Formula & Space group & Functional & Result \\
\hline
TiNiGe & Pnma, #62 & DFT (r2SCAN) & root mean square Fermi velocity 2.22 10⁵ m/s \\
Ba₃BiN₄ & Immm, #71 & DFT (r2SCAN) & root mean square Fermi velocity 2.72 10⁵ m/s; unscreened plasma frequency along a 2.53 eV; plasma frequency for light polarized along b 0.43 eV; plasma energy along the c direction 2.44 eV \\
Ir₂Ga₃ & Pbcn, #60 & DFT (r2SCAN) & root mean square Fermi velocity 3.50 10⁵ m/s \\
Sc₂Zr & Cmcm, #63 & DFT (r2SCAN) & root mean square Fermi velocity 2.46 10⁵ m/s; unscreened plasma frequency along a 2.08 eV; plasma frequency for light polarized along b 2.62 eV; plasma energy along the c direction 3.53 eV \\
PtAu4 & R-3m & DFT (r2SCAN) & root mean square Fermi velocity 10.01 10⁵ m/s; unscreened plasma frequency along a 7.65 eV; plasma frequency for light polarized along b 7.65 eV; plasma energy along the c direction 6.79 eV \\
pyrite-type SiP₂ & Pa3̄, #205 & DFT (r2SCAN) & root mean square Fermi velocity 6.24 10⁵ m/s; unscreened plasma frequency along a 2.81 eV; plasma frequency for light polarized along b 2.81 eV; plasma energy along the c direction 2.81 eV \\
ε-TaN & P6̄2m, #189 & DFT (r2SCAN) & root mean square Fermi velocity 7.48 10⁵ m/s; unscreened plasma frequency along a 3.26 eV; plasma frequency for light polarized along b 3.26 eV; plasma energy along the c direction 3.21 eV \\
Ir₃Si₄ & Pnma, #62 & DFT (r2SCAN) & root mean square Fermi velocity 7.62 10⁵ m/s; unscreened plasma frequency along a 2.24 eV; plasma frequency for light polarized along b 4.70 eV; plasma energy along the c direction 2.68 eV \\
GaB2 & P6/mmm & DFT (r2SCAN) & root mean square Fermi velocity 17.39 10⁵ m/s; unscreened plasma frequency along a 10.67 eV; plasma frequency for light polarized along b 10.67 eV; plasma energy along the c direction 12.05 eV \\
Ba₂Nb₅V₃O₁₁N & Amm2, #38 & DFT (r2SCAN) & root mean square Fermi velocity 3.67 10⁵ m/s; unscreened plasma frequency along a 2.25 eV; plasma frequency for light polarized along b 2.90 eV; plasma energy along the c direction 2.84 eV \\
ZrPd₂ & I4/mmm, #139 & DFT (r2SCAN) & root mean square Fermi velocity 4.75 10⁵ m/s; unscreened plasma frequency along a 4.81 eV; plasma frequency for light polarized along b 4.81 eV; plasma energy along the c direction 3.53 eV \\
YNi2 & Fd-3m & DFT (r2SCAN) & root mean square Fermi velocity 3.71 10⁵ m/s; unscreened plasma frequency along a 2.97 eV; plasma frequency for light polarized along b 2.97 eV; plasma energy along the c direction 2.97 eV \\
MoSi2-type ReSi₂ & - & DFT (r2SCAN) & root mean square Fermi velocity 7.24 10⁵ m/s; unscreened plasma frequency along a 5.37 eV; plasma frequency for light polarized along b 5.37 eV; plasma energy along the c direction 8.19 eV \\
Sc2AuZn & P4/mmm & DFT (r2SCAN) & root mean square Fermi velocity 5.16 10⁵ m/s; unscreened plasma frequency along a 2.93 eV; plasma frequency for light polarized along b 2.93 eV; plasma energy along the c direction 4.91 eV \\
Pd₅Te₄ & Pmm2, #25 & DFT (r2SCAN) & root mean square Fermi velocity 3.23 10⁵ m/s; unscreened plasma frequency along a 3.65 eV; plasma frequency for light polarized along b 2.77 eV; plasma energy along the c direction 2.99 eV \\
CsNiPb₄ & I4/mcm, #140 & DFT (r2SCAN) & root mean square Fermi velocity 3.45 10⁵ m/s; middle plasma frequency divided by the lowest 2.6 \\